| crystal | space group | functional | average of the 10 shortest interatomic distances from the Cs site [Å] |
|---|---|---|---|
| Cs2H2SSe | Pm | r2SCAN meta-GGA | 3.613 |
| CsTlTeSe4 | Cm | r2SCAN meta-GGA | 3.725 |